Simulation summary

formula & case & method & remark & result \\
\hline
a-In-Zn-O (cation ratio In:Zn = 1:2) & O atom (bonded to 1 In and 3 Zn; 3.40 Å from the defect) at interstitial H (charge +1; as a hydroxyl; nearest metals Zn at 2.4 Å, Zn at 2.4 Å, Zn at 2.5 Å, Zn at 2.6 Å and In at 2.8 Å) & LAK on r²SCAN geometries & such values missed their lab check; a learned potential made the glass & quadrupole coupling C_Q of ¹⁷O 1.43 MHz \\
a-Ga-Zn-O (cation ratio Ga:Zn = 1:1) & O atom (bonded to 1 Ga and 2 Zn; 3.61 Å from the defect) at interstitial H (charge -1; as a hydroxyl; nearest metals Zn at 2.4 Å, Zn at 2.5 Å, Ga at 2.6 Å, Ga at 2.7 Å and Zn at 2.7 Å) & LAK on r²SCAN geometries & such values missed their lab check; a learned potential made the glass; metals trap two of the electrons; includes a lasting rearrangement of the glass & quadrupole coupling C_Q of ¹⁷O 4.97 MHz \\
amorphous In-Ga oxide (In:Ga = 1:5) & O atom (bonded to 3 Ga at 1.90 to 2.00 Å), defect-free, quenched sample 4 & LAK on r²SCAN geometries & such values missed their lab check; a learned potential made the glass & quadrupole coupling C_Q of ¹⁷O 3.36 MHz \\
amorphous In-Ga-Zn oxide (In:Ga:Zn = 2:1:2) & O atom (neighbours Ga at 1.88 Å (which has 4 O), Zn at 1.92 Å (3 O), In at 2.06 Å (4 O); 2.83 Å from the defect) at an O vacancy (charge +2; the missing O was bonded to 2 In and 1 Zn; nearest metals In at 2.2 Å, In at 2.3 Å, Zn at 2.5 Å, Zn at 2.9 Å and Ga at 3.5 Å) & DFT (r2SCAN) & such values missed their lab check; a learned potential made the glass & quadrupole coupling C_Q of ¹⁷O 6.11 MHz; field-gradient asymmetry η 0.36 \\
a-In-Zn-O (cation ratio In:Zn = 2:1) & O atom (neighbours In at 2.09 Å (which has 6 O), In at 2.14 Å (5 O), In at 2.22 Å (5 O); 2.62 Å from the defect) at interstitial H (charge -1; as H on metal; nearest metals Zn at 1.7 Å, In at 2.0 Å, Zn at 2.5 Å, In at 3.1 Å and In at 3.3 Å) & HSE06 on r²SCAN geometries & such values missed their lab check; a learned potential made the glass; usually not the lowest form at this charge; includes a lasting rearrangement of the glass & quadrupole coupling C_Q of ¹⁷O 4.45 MHz; field-gradient asymmetry η 0.26 \\
amorphous multicomponent oxide with In, Ga and Zn cations in a mole ratio of 1:3:6 & O atom (bonded to 2 In, 1 Ga and 1 Zn at 2.04 to 2.24 Å), quenched, defect-free, sample ID 6 & r²SCAN with semicore states & such values missed their lab check; a learned potential made the glass & quadrupole coupling C_Q of ¹⁷O 2.51 MHz \\
amorphous InGaZnO4 of low density (4.75 g/cm³) & O atom (bonded to 2 In and 2 Ga; to 2 In and 1 Ga without the defect; 3.20 Å from the defect) at two interstitial H from a split H2 (charge 0; as one H on metal and a hydroxyl; the metals nearest to either H are In at 1.7 Å, Zn at 2.4 Å, Zn at 2.4 Å, In at 2.8 Å and Zn at 3.4 Å) & LAK on r²SCAN geometries & such values missed their lab check; a learned potential made the glass; the structure isn't a minimum in HSE06 & quadrupole coupling C_Q of ¹⁷O 2.80 MHz \\
a-Ga-Zn-O (cation ratio Ga:Zn = 5:1) & O atom (bonded to 3 Ga at 1.85 to 1.89 Å), quenched, defect-free, sample ID 3 & r²SCAN with semicore states & such values missed their lab check; a learned potential made the glass & quadrupole coupling C_Q of ¹⁷O 6.50 MHz \\
amorphous multicomponent oxide with In, Ga and Zn cations in a mole ratio of 1:4:1 & O atom (bonded to 1 In and 2 Ga; 2.69 Å from the defect) at an O vacancy holding one H (charge +1; as H on metal; the missing O was bonded to 3 Ga; nearest metals Ga at 1.8 Å, Ga at 2.0 Å, Ga at 2.5 Å, Ga at 3.4 Å and In at 3.6 Å) & LAK on r²SCAN geometries & such values missed their lab check; a learned potential made the glass & quadrupole coupling C_Q of ¹⁷O 4.65 MHz \\
a-In-Zn-O (cation ratio In:Zn = 5:1) & O atom (bonded to 4 In at 2.07 to 2.40 Å), quenched, defect-free, sample ID 5 & r²SCAN with semicore states & such values missed their lab check; a learned potential made the glass & quadrupole coupling C_Q of ¹⁷O 1.92 MHz \\
amorphous multicomponent oxide with In, Ga and Zn cations in a mole ratio of 2:3:1 & O atom (bonded to 2 In and 1 Ga; 3.21 Å from the defect) at an O vacancy holding one H (charge +1; as H on metal; the missing O was bonded to 2 In and 2 Ga; nearest metals Ga at 1.9 Å, Ga at 2.2 Å, In at 2.4 Å, In at 2.4 Å and Zn at 3.5 Å) & LAK on r²SCAN geometries & such values missed their lab check; a learned potential made the glass & quadrupole coupling C_Q of ¹⁷O 3.42 MHz \\
amorphous In-Ga oxide (In:Ga = 2:1) & O atom (bonded to 3 In; 3.07 Å from the defect) at an O vacancy holding one H (charge -1; as H on metal; the missing O was bonded to 2 In and 1 Ga; nearest metals In at 1.6 Å, Ga at 1.8 Å, In at 2.2 Å, In at 3.5 Å and In at 3.5 Å) & DFT (r2SCAN) & such values missed their lab check; a learned potential made the glass; it may ionize in a larger cell; metals trap two of the electrons, and in HSE06 such forms are almost never as stable as charge +1 & quadrupole coupling C_Q of ¹⁷O 2.76 MHz; field-gradient asymmetry η 0.21 \\